DFT results

- InGaZnO<sub>4</sub> quenched into the amorphous state at 270 K ps⁻¹, O atom (neighbours Ga at 1.89 Å (which has 4 O), Ga at 1.91 Å (4 O), Ga at 1.98 Å (4 O); 1.68 Å from the defect) at an O vacancy (charge +2; the missing O was bonded to 1 In and 2 Ga; nearest metals Ga at 1.6 Å, Ga at 2.1 Å, In at 2.3 Å, In at 3.3 Å and Zn at 3.6 Å): r2SCAN with half a core hole (remark: such values missed their lab check; a learned potential made the glass; includes a lasting rearrangement of the glass) O K-edge onset energy relative to that of the same atom in the defect-free cell 0.03 eV, shift of the intensity-weighted mean energy of the O K-edge absorption vs. the same atom with the defect absent -0.43 eV
- amorphous oxide of In and Ga in the atomic ratio 1:2, O atom (of a hydroxyl; neighbours Ga at 1.93 Å (which has 5 O), In at 2.41 Å (7 O); H at 0.971 Å; 0.97 Å from the defect) at interstitial H (charge +1; as a hydroxyl; nearest metals Ga at 2.3 Å, In at 2.7 Å, Ga at 3.1 Å, In at 3.3 Å and Ga at 3.3 Å): r2SCAN with a full core hole (remark: such values missed their lab check; a learned potential made the glass) O K-edge onset energy relative to that of the same atom in the defect-free cell 1.99 eV, shift of the intensity-weighted mean energy of the O K-edge absorption vs. the same atom with the defect absent 0.75 eV
- amorphous Ga-Zn oxide (Ga:Zn = 5:1), O atom (of a hydroxyl; neighbours Ga at 1.90 Å (which has 4 O), Ga at 1.90 Å (4 O); H at 0.969 Å; 0.97 Å from the defect) at interstitial H (charge +1; as a hydroxyl; nearest metals Ga at 2.5 Å, Ga at 2.5 Å, Ga at 2.8 Å, Zn at 3.1 Å and Zn at 3.3 Å): LAK with a full core hole on r2SCAN geometries (remark: such values missed their lab check; a learned potential made the glass) O K-edge onset energy relative to that of the same atom in the defect-free cell 2.54 eV, shift of the intensity-weighted mean energy of the O K-edge absorption vs. the same atom with the defect absent 1.34 eV
- amorphous In-Ga-Zn oxide (In:Ga:Zn = 4:1:1), O atom (neighbours Ga at 1.89 Å (which has 4 O), Ga at 1.89 Å (4 O), In at 2.27 Å (5 O), In at 2.28 Å (6 O); 2.49 Å from the defect) at an O vacancy (charge +2; the missing O was bonded to 3 In and 1 Ga; nearest metals Ga at 2.3 Å, In at 2.6 Å, In at 2.6 Å, In at 2.6 Å and Zn at 2.7 Å): r2SCAN with half a core hole (remark: such values missed their lab check; a learned potential made the glass) O K-edge onset energy relative to that of the same atom in the defect-free cell -0.56 eV, shift of the intensity-weighted mean energy of the O K-edge absorption vs. the same atom with the defect absent -0.23 eV
- non-crystalline In<sub>2</sub>O<sub>3</sub>, O atom (neighbours In at 2.06 Å (which has 5 O), In at 2.08 Å (5 O), In at 2.08 Å (5 O); 2.52 Å from the defect) at an O vacancy (charge +2; the missing O was bonded to 4 In; nearest metals In at 2.4 Å, In at 2.4 Å, In at 2.4 Å, In at 2.5 Å and In at 3.1 Å): LAK with a full core hole on r2SCAN geometries (remark: such values missed their lab check; a learned potential made the glass) O K-edge onset energy relative to that of the same atom in the defect-free cell -0.26 eV, shift of the intensity-weighted mean energy of the O K-edge absorption vs. the same atom with the defect absent 0.30 eV
- amorphous In-Ga oxide (In:Ga = 3:1), O atom (neighbours Ga at 1.97 Å (which has 5 O), In at 2.24 Å (4 O), In at 2.24 Å (6 O), In at 2.28 Å (5 O); 2.61 Å from the defect) at an O vacancy (charge 0; the missing O was bonded to 3 In and 1 Ga; nearest metals In at 1.7 Å, In at 2.0 Å, Ga at 2.4 Å, In at 2.7 Å and In at 3.6 Å): r2SCAN with half a core hole (remark: such values missed their lab check; a learned potential made the glass) O K-edge onset energy relative to that of the same atom in the defect-free cell -0.36 eV, shift of the intensity-weighted mean energy of the O K-edge absorption vs. the same atom with the defect absent -0.07 eV
- amorphous oxide with a metal composition of In:Ga:Zn = 10:1:1, O atom (of a hydroxyl; neighbours In at 2.14 Å (which has 5 O), In at 2.17 Å (6 O); H at 0.966 Å; 0.97 Å from the defect) at interstitial H (charge +1; as a hydroxyl; nearest metals In at 2.8 Å, Zn at 2.8 Å, In at 2.9 Å, Ga at 3.4 Å and In at 3.7 Å): r2SCAN with a full core hole (remark: such values missed their lab check; a learned potential made the glass; includes a lasting rearrangement of the glass) O K-edge onset energy relative to that of the same atom in the defect-free cell 1.29 eV, shift of the intensity-weighted mean energy of the O K-edge absorption vs. the same atom with the defect absent 1.08 eV
- amorphous oxide of In and Ga in the atomic ratio 2:1, O atom (of a hydroxyl; neighbours In at 2.10 Å (which has 6 O), In at 2.12 Å (6 O); H at 0.982 Å; 0.98 Å from the defect) at interstitial H (charge +1; as a hydroxyl; nearest metals In at 2.5 Å, In at 2.5 Å, In at 2.6 Å, In at 2.9 Å and Ga at 3.0 Å): r2SCAN with half a core hole (remark: such values missed their lab check; a learned potential made the glass) O K-edge onset energy relative to that of the same atom in the defect-free cell 1.37 eV, shift of the intensity-weighted mean energy of the O K-edge absorption vs. the same atom with the defect absent 1.02 eV